{"compound": "INT3 of HF2⁻ attack on the Zr-O bond of the Zr(OH)3-OZr(OH)3 cluster model of ZrO2 in aqueous solution", "system": "no further explicit waters, etchant at 1 mol/L, a path on which the metal first binds the new group; at this point: with the bond whole and a new group other than water on the metal", "method": "ωB97M-V/SMD//B3LYP-D4", "Zr(central)–O(leaving) Wiberg index": 0.46, "intrinsic atomic orbital partial charge on the central zirconium atom [e]": 1.85, "q_IAO(leaving O) [e]": -0.84}
{"compound": "first intermediate on the O–O-bond-retaining H2O2 route for aqueous cleavage of the Zr–O bond of Zr(OH)F2–OZr(OH)3 (cluster model of ZrO2)", "system": "3 further explicit waters, etchant at 1 mol/L, a path on which the metal first binds the new group; at this point: with the bond whole and a new group other than water on the metal", "method": "ωB97M-V/SMD//B3LYP-D4", "Zr(central)–O(leaving) Wiberg index": 0.99, "intrinsic atomic orbital partial charge on the central zirconium atom [e]": 1.79, "q_IAO(leaving O) [e]": -0.80}
{"compound": "ZrF3-OZr(OH)3 cluster model of ZrO2 at the second transition state of Zr–O cleavage by HF(aq) with H3O⁺(aq)", "system": "3 further explicit waters, etchant at 1 mol/L, its parts already together, a path on which the metal first binds the new group; at this point: Zr-O breaks", "method": "ωB97M-V/SMD//B3LYP-D4", "Zr(central)–O(leaving) Wiberg index": 0.08, "intrinsic atomic orbital partial charge on the central zirconium atom [e]": 1.91, "q_IAO(leaving O) [e]": -0.80}